First-principles data

AuCuGa4 in Pmn21
functional: GGA-PBEsol
remark: doubtful: the result may have an error that comes from the set-up or the analysis
mean bond length between the Cu site and its 9 nearest neighbours: 2.642 Å

ZnFeO2 in Pmmm
functional: PET-OMat-S (machine-learned potential)
remark: doubtful
Debye characteristic temperature from elastic data: 424.6 K

Pb2SrCl6 in I4/mmm, on the lattice of Pb2CaCl6
functional: r²SCAN
calculated bandgap energy: 3.42 eV

NiFe in P-6m2, +4.5% shear strain between [1-100] and [0001]
functional: GGA-PBE
magnetic moment: 1.55 μ_B/atom
measured: unstrained Fe0.5Ni0.5 (alloy, Fm-3m): saturation moment per atom = 1.56 μB (single crystal, 300 K, disordered, volume magnetization)